Q: What does r2SCAN molecular dynamics give for the recoil ejection of Si from the surface of bare Si(111), with adatoms and rest atoms (2×2) (Si at the very top of the surface launched straight out along the normal, 4×Si-Si bonds, A = 1.54 nm², T = 0 K) (remark: not checked against measurements)?
A: The estimated outward kinetic energy of the ejected Si atom after a recoil of 6.834 eV is 0.22 eV, the estimated outward kinetic energy of the ejected Si atom after a recoil of 7.073 eV is 0.59 eV, the estimated outward kinetic energy of the ejected Si atom after a recoil of 7.577 eV is 1.22 eV and the estimated outward kinetic energy of the ejected Si atom after a recoil of 8.694 eV is 2.43 eV.